(111) face of silicon whose topmost atoms each carry a single hydrogen atom, surface Si atom (bonded to H and 3 Si; 0.9 Å below the adsorbate-free surface's top heavy atom) beside reacted NF3 (split into F2N (on Si) and F (on Si)), adsorption density 0.87 nm⁻² by r²SCAN+rVV10 (remark: other products may be lower) → bonded Si–H distance 1.51 Å, Si-Si bond length (min) 2.31 Å, largest bond length d(Si–Si) 2.33 Å
clean RuAl(110), Si atom (bonded to 3 H and Cl) of intact adsorbed SiH3Cl, adsorption density 1.00 nm⁻² by r²SCAN+rVV10 (remark: at best metastable, as a reacted form is lower) → bonded Si–H distance 1.48 Å, bonded Si–Cl distance 2.09 Å, height h above the top non-H atom of the adsorbate-free slab 3.5 Å
clean TiN(100), Si atom (bonded to H and 3 N, and to N of the surface) of intact adsorbed SiH(NMe2)3, adsorption density 0.86 nm⁻² by r²SCAN+rVV10 → bonded Si–H distance 1.66 Å, d_min(Si–N) 1.75 Å, d_max(Si–N) 1.97 Å, distance from adsorbate Si to the bonded surface N atom 1.81 Å, height h above the top non-H atom of the adsorbate-free slab 2.0 Å
pristine (010) facet of Pnma NiSi (smallest lattice constant b), surface Si atom (bonded to H, 4 Ni and Si; 0.2 Å above the adsorbate-free surface's top heavy atom) beside adsorbed atomic H, adsorption density 0.89 nm⁻² by r²SCAN+rVV10 (remark: the thin slab distorts; the surface is metastable, as it has a lower form) → bonded Si–H distance 1.50 Å, d_min(Si–Ni) 2.27 Å, d_max(Si–Ni) 2.46 Å, Si–Si bond length 2.47 Å
clean CoSi2(111) surface with Si–Co–Si trilayer termination, surface Si atom (bonded to H, 3 Co and 2 Si; level with the adsorbate-free surface's top heavy atom) beside reacted trisilylamine (split into H7NSi3 (on Co and Si), H (on Co) and H (on Co and Si)), adsorption density 0.91 nm⁻² by r²SCAN+rVV10 (remark: other products may be lower) → bonded Si–H distance 1.71 Å, d_min(Si–Co) 2.20 Å, d_max(Si–Co) 2.24 Å, Si–Si bond length 2.58 Å
bare C54-phase TiSi2(001), surface Si atom (bonded to H, 3 Ti and 2 Si; 0.1 Å above the adsorbate-free surface's top heavy atom) beside reacted HCl (split into Cl (on Ti) and H (on Si and Ti)), adsorption density 0.64 nm⁻² by r²SCAN+rVV10 (remark: the thin slab distorts; the surface is metastable, as it has a lower form; includes a rearrangement of the slab; other products may be lower) → bonded Si–H distance 1.58 Å, d_min(Si–Ti) 2.57 Å, d_max(Si–Ti) 2.79 Å, Si-Si bond length (min) 2.58 Å, largest bond length d(Si–Si) 2.61 Å
β-Si3N4(0001) surface with 6.0 NH2 and 6.0 NH groups per nm², Si atom (in ClHSi; bonded to H and Cl, and to N of the surface) of the adsorbed product of the step N-SiH2Cl* + H → N-SiHCl* + H2 (earlier: SiH2Cl2 binds at N-H and loses Cl as HCl), adsorption density 0.67 nm⁻² by r²SCAN+rVV10 (remark: the product may have lower forms) → bonded Si–H distance 1.49 Å, bonded Si–Cl distance 2.09 Å, distance from adsorbate Si to the bonded surface N atom 1.69 Å, height h above the top non-H atom of the adsorbate-free slab 1.6 Å
Ge(100)-p(2×2) (clean, buckled dimers), Si atom (in Cl2HSi; bonded to H and 2 Cl, and to Ge of the surface) of reacted SiHCl3 (split into Cl2HSi (on Ge) and Cl (on Ge)), adsorption density 0.78 nm⁻² by r²SCAN+rVV10 (remark: other products may be lower) → bonded Si–H distance 1.48 Å, d_min(Si–Cl) 2.06 Å, d_max(Si–Cl) 2.07 Å, distance from adsorbate Si to the bonded surface Ge atom 2.36 Å, height h above the top non-H atom of the adsorbate-free slab 1.7 Å